DFT results

* Sc3SiTe2 (space group P-3m1): r²SCAN+rVV10 magnetization M 0.0 μB per atom
* Na2GeO3 (space group Cmc21): r²SCAN+rVV10 magnetization M 0.0 μB per atom
* Co4Fe3Ge (space group Im-3m): DFT (r2SCAN) magnetization M 2.0 μB per atom
* CdCu3Ni4O48V16 (space group C2): hybrid DFT (HSE06) (remark: the magnetic order is undecided) magnetization M 0.2 μB per atom
* AgAuTe2Se2 (space group P2/c): r²SCAN+rVV10 magnetization M 0.0 μB per atom
* PdSc2 (space group Fd-3m): DFT (r2SCAN) magnetization M 0.0 μB per atom
* Ag2GeS2Te (space group Imm2): DFT (r2SCAN) magnetization M 0.0 μB per atom
* CdMg7O32Zn24 (space group P1): r²SCANh magnetization M 0.0 μB per atom
* Ag2ZnSiTe3S (space group Cm): DFT (r2SCAN) magnetization M 0.0 μB per atom
* Ga3S6Y (space group R-3): DFT (r2SCAN) magnetization M 0.0 μB per atom
* O6TeTm2 (space group P42/mnm): hybrid DFT (HSE06) (remark: 4f moments left out) magnetization M 0.0 μB per atom
* Ca4N2S (space group Cmcm): DFT (r2SCAN) magnetization M 0.0 μB per atom
* Fe64Si63Sn (space group Pm-3m): DFT (r2SCAN) magnetization M 0.0 μB per atom
* BCNa (space group P63/mmc): r²SCAN+rVV10 magnetization M 0.0 μB per atom
* Al5BaCuPt (space group Imm2): DFT (r2SCAN) magnetization M 0.0 μB per atom
* Co7Fe9 (space group Pm-3m): DFT (r2SCAN) magnetization M 2.4 μB per atom
* Ag2CuS4Sb (space group I-42m): r²SCAN+rVV10 magnetization M 0.0 μB per atom
* Hf2TiN2 (space group Immm): DFT (r2SCAN) magnetization M 0.0 μB per atom
* As3Pd5Sr2 (space group Ibam): DFT (r2SCAN) magnetization M 0.0 μB per atom
* Sc3Fe2Si3 (space group Cmcm): DFT (r2SCAN) magnetization M 0.0 μB per atom
* BiCaCu (space group P63/mmc): DFT (r2SCAN) magnetization M 0.0 μB per atom
* Ge3LaPd2 (space group I4/mmm): DFT (r2SCAN) magnetization M 0.0 μB per atom
* BRbS3 (space group P21/c): r²SCAN+rVV10 magnetization M 0.0 μB per atom
* CaGe2O7Zr (space group C2): DFT (r2SCAN) magnetization M 0.0 μB per atom